Calculated properties

compound, space group, case, method, remark, result
PF5, P63/mmc, at 1.5 GPa, HSE06+D3, -, density 2.829 g/cm³; ⟨dNN⟩ 1.550 Å; shortest F–neighbor distance in the first coordination shell 1.532 Å; longest F bond length in the first coordination shell 1.587 Å
Ta₂CoAl₃, R3̄m, at a pressure of 7.5 GPa, HSE06, -, density of states within about 0.2 eV of the Fermi energy 0.488 states/eV per atom
BePbPAs, I2₁2₁2₁, -, LDA, -, formation energy per atom -0.03 eV atom⁻¹
Li₂LaPd₂, Fmmm, -, PBEsol, -, density of states within about 0.4 eV of the Fermi energy 0.396 states/eV per atom; highest Γ-point phonon frequency of the simulation cell 402.0 cm-1
Ge₃S₄Se₂, P3m1, -, rVV10, without LO-TO splitting, maximum zone-center phonon frequency (no LO-TO splitting) 358 cm-1
LuTi₂Ga₄, I4/mmm, -, PET-OMAD-S (machine-learned potential), without LO-TO splitting, maximum zone-center phonon frequency (no LO-TO splitting) 291 cm-1
Ca2SSe, R3m, -, PET-MAD-S 1.6 (machine-learned potential), -, average lattice thermal conductivity at room temperature 5.938 W/mK; lattice thermal conductivity κ⊥ (normal to c) at room temperature 6.277 W/mK; lattice contribution to the c-axis thermal conductivity at room temperature 5.259 W/mK; orientation-averaged phonon thermal conductivity at room temperature for isotopically pure material 6.189 W/mK
VPd₂Au, P4/mmm, uniaxial [100] strain of +1.5%, rev-vdW-DF2, -, density of states within about 0.2 eV of the Fermi energy 0.887 states/eV per atom; average Fermi velocity 4.068 10⁵ m/s; strain energy per atom 2.474 meV per atom; tension-positive uniaxial stress 3.133 GPa